Computed values

PBEsol predicts that Mn2PtPd2Ni3 [Pmm2, #25] has a density of states within about 0.2 eV of the Fermi energy of 0.973 states/eV per atom, a spin polarization near E_F of 5.62 % and a maximum local spin moment of 3.546 Bohr magnetons.

r2SCAN+D3(BJ) predicts that KCu4Se3 [P4/mmm] (+2.4% uniaxial strain along [100]) has a density of states within about 0.2 eV of the Fermi energy of 0.430 states/eV per atom.

LDA (VWN) predicts that A15 Zr3Au has a density of states within about 0.2 eV of the Fermi energy of 1.056 states/eV per atom.

LDA gives CoNi2Ge6 [Immm, #71] a density of states within about 0.2 eV of the Fermi energy of 0.358 states/eV per atom.

WC predicts that delta-Al3Pd2 [P-3m1, #164] has a density of states within about 0.2 eV of the Fermi energy of 0.234 states/eV per atom.

PBE gives CaPb3 [Pm-3m] (remark: doubtful) a density of states within about 0.2 eV of the Fermi energy of 0.368 states/eV per atom and an average Fermi velocity of 5.457 10⁵ m/s.

LDA gives NbAlN2 [P-3m1, #164] (-1.2% equibiaxial strain in (0001)) a density of states within about 0.2 eV of the Fermi energy of 0.236 states/eV per atom, a ΔE vs. the undeformed cell of 5.971 meV/atom and a half-trace of the in-plane stress tensor (compression negative) of -8.584 GPa.

PBEsol gives LuRu3Si2 [P6/mmm, #191] (remark: doubtful) a density of states within about 0.2 eV of the Fermi energy of 0.787 states/eV per atom.

PBE+D3(BJ) predicts that LuNbSe6 [Pm, #6] (at a pressure of 1 GPa) has a density of states within about 0.2 eV of the Fermi energy of 0.247 states/eV per atom.

revPBE predicts that HgRuP2 [R3m] has a density of states within about 0.2 eV of the Fermi energy of 0.764 states/eV per atom and an average Fermi velocity of 3.856 10⁵ m/s.

PBE predicts that NaFeAs [P4/nmm] (-2.4% biaxial strain in the (001) plane) (remark: doubtful: the average over energy may be far from the value at the Fermi level itself, and can even change the other way) has a density of states within about 0.2 eV of the Fermi energy of 0.548 states/eV per atom.

WC gives NbMoN2 [Pmm2] (on the lattice of WMoN2) a density of states within about 0.2 eV of the Fermi energy of 0.398 states/eV per atom and an average Fermi velocity of 4.629 10⁵ m/s.

PBE gives MnCoPI [P3m1, #156] a density of states within about 0.2 eV of the Fermi energy of 0.661 states/eV per atom, an average Fermi velocity of 2.842 10⁵ m/s, a spin polarization near E_F of 11.88 % and a maximum local spin moment of 3.717 Bohr magnetons.

RPBE gives TiWAl2Co2 [Imm2, #44] a density of states within about 0.2 eV of the Fermi energy of 1.236 states/eV per atom.

PBEsol gives In2Ga2Sb3As [Pmm2, #25] (remark: doubtful) a density of states within about 0.2 eV of the Fermi energy of 0.021 states/eV per atom.

MS2 gives copper(I) tetrathiophosphate [Pm, #6] a density of states within about 0.2 eV of the Fermi energy of 0.383 states/eV per atom.

revPBE gives L12 LaPd3 [Pm-3m] (remark: doubtful) a density of states within about 0.2 eV of the Fermi energy of 0.260 states/eV per atom.

PBE gives Ga [Cmce] a density of states within about 0.2 eV of the Fermi energy of 0.217 states/eV per atom and an average Fermi velocity of 7.881 10⁵ m/s.

PBE gives CoPdTe4 [P2/m, #10] a density of states within about 0.2 eV of the Fermi energy of 0.404 states/eV per atom.

PBE gives ordered Sn0.5Ge0.5 [Cm, #8] a density of states within about 0.2 eV of the Fermi energy of 0.432 states/eV per atom.

PBE gives antiperovskite Cr3PtN (+1.2% equibiaxial strain in (111)) a density of states within about 0.2 eV of the Fermi energy of 1.315 states/eV per atom, a spin polarization near E_F of 5.30 %, a maximum local spin moment of 0.494 Bohr magnetons, a ΔE vs. the undeformed cell of 4.398 meV/atom and a half-trace of the in-plane stress tensor (compression negative) of 5.514 GPa.

LDA predicts that TiTaO4 [Cmmm, #65] has a density of states within about 0.2 eV of the Fermi energy of 0.658 states/eV per atom and a maximum local spin moment of 0.001 Bohr magnetons.

rSCAN gives Ag2AuSn [F-43m] a density of states within about 0.2 eV of the Fermi energy of 0.225 states/eV per atom and an average Fermi velocity of 11.03 10⁵ m/s.

r2SCAN+rVV10 predicts that WVO4 [Cmmm] (-1% biaxial strain in the (001) plane) has a density of states within about 0.2 eV of the Fermi energy of 0.552 states/eV per atom.

revPBE predicts that Mn3Co4Ni [Amm2] has a density of states within about 0.2 eV of the Fermi energy of 1.611 states/eV per atom.

PBE gives BaCa [Pm-3m] a density of states within about 0.2 eV of the Fermi energy of 1.710 states/eV per atom and an average Fermi velocity of 2.377 10⁵ m/s.

PBE predicts that NbAg [P4/nmm, #129] (biaxially strained by +1% in the (001) plane, cell otherwise fixed) has a density of states within about 0.2 eV of the Fermi energy of 0.789 states/eV per atom and an average Fermi velocity of 4.009 10⁵ m/s.

PBE gives ordered Ta0.5Nb0.5Se4 [P422, #89] (biaxially strained by +2.4% in the (001) plane, cell otherwise fixed) a density of states within about 0.2 eV of the Fermi energy of 0.281 states/eV per atom, a ΔE vs. the undeformed cell of 9.547 meV/atom and a half-trace of the in-plane stress tensor (compression negative) of 2.630 GPa.

PBEsol gives RuCo3Si4 [R3, #146] (-2% equibiaxial strain in (0001)) a density of states within about 0.2 eV of the Fermi energy of 0.561 states/eV per atom, a spin polarization near E_F of -33.39 % and a maximum local spin moment of 0.266 Bohr magnetons.

r2SCAN+SOC gives GaBi [P63/mmc] (remark: doubtful: it relaxed to a cell whose proportions differ from the given one's by over 8%) a density of states within about 0.2 eV of the Fermi energy of 0.380 states/eV per atom and an energy per atom referenced to the CsCl-type structure of -120.3 meV/atom.

optB88-vdW gives In2AlNP2 [P3m1, #156] (at a pressure of 4.5 GPa) a density of states within about 0.2 eV of the Fermi energy of 0.085 states/eV per atom.

PBEsol predicts that PdNiGe2 [P21/m, #11] (-1.5% equibiaxial strain in (001)) has a density of states within about 0.2 eV of the Fermi energy of 0.336 states/eV per atom.